First-principles data

With RPBE, we obtain for Co substituting for Si at the coincidence interface of B20 CoSi(001) with Ru(0001) (one antisite atom per 0.96 nm², matched at 5:15 surface cells, rotated by 11.6°, Ru strained by 2.5% and -1.4%) (remark: the same calculation in r2SCAN missed its lab check; an idealized interface, with no sites tried inside the Ru; the interface was relaxed in a higher electronic state; the host has moments that may be an artifact; the conductor would break within itself first) a ΔW_sep per antisite (Rice–Wang, antisite on the Ru fracture surface, negative if embrittling) of 1.67 eV.
Calculations on a surface O atom (bonded to 2 Al, and to Si of the adsorbate; accepting an H bond from O; 0.2 Å above the adsorbate-free surface's top heavy atom) beside the adsorbed product of the step O-H* + SiPh(OMe)3 → O-SiPh(OMe)2* + MeOH on hydroxylated α-Al2O3(0001) surface with 15.3 bridging OH groups per nm² (adsorbate coverage of 0.73 per nm²) with PBEsol ΔSCF on r²SCAN+rVV10 geometries (remark: its lab check passed, but had no case like this; the product may have lower forms) yield an O 1s core-electron binding energy (CEBE) from the adsorbate-free substrate's vacuum level on a scale anchored to one measured line of 535.34 eV and a XPS chemical shift of O 1s from the substrate component of 1.00 eV.